Simulation summary

HSEsol run on orthorhombic perovskite GaNdO₃ (remark: the highest polar mode's) finished: TO phonon wavenumber at the Brillouin zone centre = 615 cm⁻¹
BLYP run on delafossite CuInO2 (R-3m) (remark: the highest polar mode's) finished: TO phonon wavenumber at the Brillouin zone centre = 559 cm⁻¹
PET-OMat, harmonic, on a structure that the potential relaxed and DFT didn't run on GaP finished: TO phonon wavenumber at the Brillouin zone centre = 346 cm⁻¹ [observed: zone-centre TO phonon = 366 cm⁻¹ (table mostly at 300 K)]
r2SCAN+D3 run on 1T-ZrS2 (P-3m1) (remark: the highest polar mode's) finished: TO phonon wavenumber at the Brillouin zone centre = 329 cm⁻¹